## CuPt-ordered GaAlAs2
DFT (PBE) results
hole eff. mass (directional harmonic avg.): 0.150 mₑ

## ScLuAl2Se6 (space group P2_1/c, no. 14)
rVV10 results
hole eff. mass (directional harmonic avg.): 0.336 mₑ

## In2SeS (space group P-6m2, no. 187)
LDA (VWN) results
hole eff. mass (directional harmonic avg.): 0.113 mₑ

## gamma-CuI, +1% biaxial strain in the (111) plane
RPBE+U results
hole eff. mass (directional harmonic avg.): 0.515 mₑ
strain energy Es: 0.966 meV atom⁻¹
mean biaxial stress (tension positive): 0.540 GPa
experiment: unstrained CuI (γ, F-43m): hole mass = 1.4 m_e

## ScAl3B2N6 (space group Cm, no. 8)
DFT (PBEsol) results
remark: doubtful
hole eff. mass (directional harmonic avg.): 1.068 mₑ

## KYBiTaO6 (space group P4mm, no. 99), on the lattice of KLaBiTaO6
DFT (PBE) results
hole eff. mass (directional harmonic avg.): 1.317 mₑ

## Li2TaNbO6 (space group R-3, no. 148)
DFT (PBE) results
hole eff. mass (directional harmonic avg.): 1.849 mₑ
Hill shear modulus: 98.52 GPa
Hill Young's modulus EH: 240.5 GPa
elastic tensor component C11: 264.6 GPa
elastic tensor component C12: 50.41 GPa

## RuO4 (space group C2/c)
vdW-DF-C09 results
remark: doubtful
hole eff. mass (directional harmonic avg.): 2.226 mₑ